CaInAlF<sub>6</sub> in P312 / DD-r2SCANH / theoretical E<sub>g</sub>^dir: 7.159 eV
BeMgO2 in I-42d / mBJ / harmonic mean of the directional hole effective masses: 1.367 m_e